DFT results

Al12SbP3As8 (Cm) by r²SCAN -> calculated Eg 1.7 eV
epsilon-Ni3N(11-20) surface, 6.9 Å film by PBEsol (remark: doubtful: it includes the strain energy of another functional's geometry) -> surface energy σ 2.4 J/m2
ScInN2 (R-3m), (10-10) surface, 3.8 Å film by PBE -> mean NN distance 2.138 angstrom, slab thickness d between the centres of the outermost atoms 2.450 angstrom, minimum distance between any two atoms 2.061 angstrom
ZrMoTe8 (zirconium molybdenum telluride) (P422, No. 89), (100) surface, 19.7 Å film by revPBE -> workfunction 4.6 eV
ordered Ge0.7Si0.3 (R3m, No. 160) by GFN1-xTB (tight binding) -> calculated E_LUMO − E_HOMO 0.111 eV
B2 ScRh (Pm-3m, No. 221), neutral Rh monovacancy, 32-atom cell, Rh-rich by PBEsol -> E_f 2.4 eV
MgBC (P-6m2), (11-20) surface, 4.3 Å film by PBE+D3(BJ) (remark: doubtful: it includes the strain energy of another functional's geometry) -> surface energy σ 2.1 J/m2
GeC7 (P-43m, No. 215), neutral interstitial H atom, 64-atom cell, Ge-rich by LDA (remark: doubtful: it includes the strain energy of another functional's geometry) -> E_f 1.8 eV
A15 Nb3Ga (Pm-3n), In substituting for Ga, 1 in 8 by PBEsol -> energy of substitution 0.8 eV
Ag-Al compound AgAl3 (P-6m2, No. 187), (11-20) surface, 10.1 Å film by PBEsol -> average DOS within approximately ±0.2 eV of the Fermi level 0.435 states/eV per atom
beta-Si3N4(0001) surface, 7.3 Å film by BLYP -> EA 3.6 eV [measured: Si3N4 (amorphous): electron affinity 2 eV]
GdGaO3 (gadolinium gallium oxide) (R3c, No. 161) by MACE-MPA-0+D3(BJ) (machine-learned potential) -> formation enthalpy -2.9 eV/atom